Computed values

1. gaseous GeCl2(NiPr2), name: dichloro(diisopropylamido)germanium: ωB97M-V//ωB97X-D3(BJ) (remark: not checked against measurements) ionization energy (adiabatic) 7.07 eV
2. gaseous ZrPhCl2, name: dichloro(phenyl)zirconium: ωB97M-V//ωB97X-D3(BJ) (remark: not checked against measurements) adiabatic IP (cation undergoes rearrangement) 6.70 eV
3. gaseous CoCp2, name: bis(cyclopentadienyl)cobalt: B2GP-PLYP-D3(BJ)//ωB97X-D3(BJ) (remark: this method's mean absolute error is over its lab check's limit; the double hybrid and the other functionals disagree; a ground state's spin is unsure) ionization energy (adiabatic) 4.36 eV
4. gaseous ZrF3(OH2), name: aquatrifluorozirconium: ωB97M-V//ωB97X-D3(BJ) (remark: not checked against measurements) ionization energy (adiabatic) 6.24 eV